First-principles data

Formula; Symmetry; System; Functional; Formation energy with Fermi level at valence band top (charge 0) [eV]
rhombohedral ZnAlAsS; R3m, rhombohedral; Mn(Zn), growth conditions giving the lowest defect formation energy; r2SCAN with HSE06 band edges; 0.14